crystal & symmetry & method & result \\
\hline
MoZn$_3$ intermetallic & P4/mmm & r2SCAN & volume 14 Å³/atom \\
MgZn$_5$S$_3$Se$_3$ & P3m1 & LDA & formation energy -0.9 eV/atom \\
scandium gallium oxide ScGaO$_3$ & Pcca & HSE06 & theoretical band gap 5.4 eV \\
Ca6S5 & C2/m & LDA & volume 24 Å³/atom \\